According to rev-vdW-DF2, Si2H6 adsorbed on Ni-terminated δ-Ni2Si(100) (axes b < a < c) precovered with 5.7 Cl per nm² (1.05 nm² cell) (remark: the layer rearranges into a higher form than its reference, and a lower one may exist; it may split as it lands) has a net QTAIM charge on the adsorbate of 0.16 e, a ΔΦ_ads of -0.41 eV and an ω_max of the adsorbate (harmonic) of 2185 cm⁻¹.